Computed values

Aluminum-site nickel (NiAl) in w-AlN (1/36 substitution) was studied in r²SCAN, where its net spin moment of the cell equals 3 μB and its largest spin moment on one atom equals 1.771 μB.
Antimony-site palladium (PdSb) (5-fold site) in stibnite Sb2S3 (1/16 substitution) was studied in r²SCAN+rVV10, where its net spin moment of the cell equals 1 μB and its largest spin moment on one atom equals 0.341 μB.
Within Hartree-Fock, a neutral H vacancy (site 1 of 2) in H3CuZnO3Cl (P21/m) (36-atom cell) is found to have a net spin moment of the cell of 5 μB and a largest spin moment on one atom of 0.932 μB.
Within HLE17, aluminum-site manganese (MnAl) (site 1 of 2) in SrAl4O7 (#15) (1/8 substitution) is found to have a net spin moment of the cell of 3.997 μB and a largest spin moment on one atom of 3.813 μB.
Phosphorus-site oxygen (OP) (site 2 of 3) in Al5P3AsSb (#160) (1/12 substitution) was studied in B3LYP (remark: doubtful), where its net spin moment of the cell equals 0.500 μB and its largest spin moment on one atom equals 0.098 μB.
Fluorine-site oxygen (O_F) (site 6 of 6) in a sheet of CuV2F12 (x_O = 2.08%) was studied in PBEsol, where its net spin moment of the cell equals 5 μB and its largest spin moment on one atom equals 0.877 μB.
Within LDA, Ti substituting for Cd in wurtzite CdSe (P63mc) (25% Ti) is found to have a net spin moment of the cell of 1.959 μB and a largest spin moment on one atom of 1.956 μB.
Co substituting for Zn in wurtzite ZnO (P63mc) (1 in 24) was studied in PBEsol, where its net spin moment of the cell equals 3.074 μB and its largest spin moment on one atom equals 2.413 μB.
Within r²SCAN, carbon-site fluorine (FC) (2-fold site) in Mg2C3 (#14) (1/18 substitution) is found to have a net spin moment of the cell of 1 μB and a largest spin moment on one atom of 0.228 μB.
Within PBEsol+SOC, a neutral calcium antisite on the antimony site (CaSb) in Ca2BiSbO6 (#146) (cell size N_atoms = 40) is found to have a net spin moment of the cell of 3.004 μB, a largest spin moment on one atom of 0.258 μB and a largest orbital moment on one atom, in size of 0.001 μB.
Within r²SCAN+rVV10, bromine-site sulfur (SBr) in Ba2HgO2Br2 (#12) (1/8 substitution) is found to have a net spin moment of the cell of 1 μB and a largest spin moment on one atom of 0.728 μB.
Within r²SCAN+D3(BJ), a neutral phosphorus monovacancy (VP) (site 4 of 6) in Ga7P6Sb (#160) (cell size N_atoms = 42) (remark: doubtful) is found to have a net spin moment of the cell of 1 μB and a largest spin moment on one atom of 0.118 μB.
A neutral In vacancy in In2PbMnCl6 (R-3) (30-atom cell) was studied in MS0, where its net spin moment of the cell equals 14 μB and its largest spin moment on one atom equals 4.456 μB.
Within HSE06, scandium-site magnesium (MgSc) in LaLuSc2O6 (#44) (1/6 substitution) is found to have a net spin moment of the cell of 1 μB and a largest spin moment on one atom of 0.301 μB.
Within optPBE-vdW, copper-site beryllium (BeCu) in CuCNS (#186) (1/8 substitution) (remark: doubtful: the moment doesn't fit the electron count, so bands are partly filled on this k-mesh) is found to have a net spin moment of the cell of 0.516 μB and a largest spin moment on one atom of 0.069 μB.
Tellurium-site manganese (MnTe) in TeO2 (#19) (1/8 substitution) was studied in PBEsol+SOC, where its net spin moment of the cell equals 2.998 μB, its largest spin moment on one atom equals 2.510 μB and its largest orbital moment on one atom, in size equals 0.024 μB.
Within MVS, a neutral hydrogen monovacancy (VH) (6-fold site) in Cs3CdH5 (#140) (cell size N_atoms = 36) is found to have a net spin moment of the cell of 1.023 μB and a largest spin moment on one atom of 0.021 μB.
N substituting for O (4-fold site) in KLaTi2O6 (C2/m) (1 in 18) was studied in PBEsol, where its net spin moment of the cell equals 1 μB and its largest spin moment on one atom equals 0.615 μB.
Silicon-site zinc (ZnSi) in modified spinel Mg2SiO4 (1/4 substitution) was studied in TASK, where its net spin moment of the cell equals 1.997 μB and its largest spin moment on one atom equals 0.451 μB.
A neutral F vacancy (site 2 of 2) in post-perovskite NaZnF3 (Cmcm) (30-atom cell) was studied in SCAN+rVV10, where its net spin moment of the cell equals 1 μB and its largest spin moment on one atom equals 0.142 μB.
Iron-site aluminum (AlFe) (15-fold site) in η-Fe5Si3 (1/20 substitution) was studied in HSE06 (remark: doubtful), where its net spin moment of the cell equals 40.64 μB.
Within HSE06+D3(BJ), P substituting for S (next to 3 Bi) in Bi3SbS3Te3 (Cm) (1 in 9) (remark: doubtful) is found to have a net spin moment of the cell of 0.500 μB and a largest spin moment on one atom of 0.073 μB.
Magnesium-site antimony (SbMg) in rock-salt MgSe (1/27 substitution) was studied in BEEF-vdW (remark: doubtful), where its net spin moment of the cell equals 0.499 μB and its largest spin moment on one atom equals 0.092 μB.
Within PBEsol, gallium-site titanium (TiGa) in chalcopyrite CuGaSe2 (#122) (1/8 substitution) is found to have a net spin moment of the cell of 0.926 μB and a largest spin moment on one atom of 0.710 μB.
Zr substituting for Mg in Mg2Si (Fm-3m) (1 in 32) was studied in rMGGAC (remark: doubtful: the moment doesn't fit the electron count, so bands are partly filled on this k-mesh), where its net spin moment of the cell equals 1.776 μB and its largest spin moment on one atom equals 0.609 μB.
Bi substituting for Ge in Ba2FeGe2O7 (P-421m) (1 in 8) was studied in r²SCAN, where its net spin moment of the cell equals 17 μB and its largest spin moment on one atom equals 3.591 μB.
Within r²SCAN+rVV10, bismuth-site silicon (SiBi) in MnBiSe2I (#12) (x_Si = 25%) (remark: not the ground state) is found to have a net spin moment of the cell of 19 μB and a largest spin moment on one atom of 4.587 μB.
Manganese-site zinc (ZnMn) in HfMn4Al (#216) (1/16 substitution) was studied in r²SCAN (remark: doubtful: two programs disagree under PBEsol), where its net spin moment of the cell equals 47.29 μB.
Hafnium-site iridium (IrHf) in 1T-HfS2 (#164) (1/9 substitution) was studied in r²SCAN, where its net spin moment of the cell equals 1 μB and its largest spin moment on one atom equals 0.342 μB.
Niobium-site zinc (ZnNb) in ferroelectric LiNbO3 (1/8 substitution) was studied in PBEsol+U, where its net spin moment of the cell equals 3 μB and its largest spin moment on one atom equals 0.638 μB.
Oxygen-site chlorine (ClO) in fluorite UO2 (1/16 substitution) was studied in v2-sregTM, where its net spin moment of the cell equals 17 μB and its largest spin moment on one atom equals 2.096 μB.
Within r²SCAN, lutetium-site rhenium (ReLu) in M-type LuTaO4 (x_Re = 12.5%) is found to have a net spin moment of the cell of 2 μB.